Calculated properties

When undoped As2Se3 (phase not stated) is measured, the optical gap is 1.78 eV (single crystal, 298 K, photon energy where absorption coefficient is 100 cm-1). According to HSE, Na substituting for As (6-fold site) in As2Se3 (space group C2/m) (1 in 12) has a calculated widest gap near the Fermi level of 1.172 eV and a calculated gap between filled and empty levels of 0.000 eV.